Computed values

1. AlIn2Ga9Se3S9 (space group P31m): MACE-MPA-0+D3(BJ) (machine-learned potential) average volume per atom 24 Å³/atom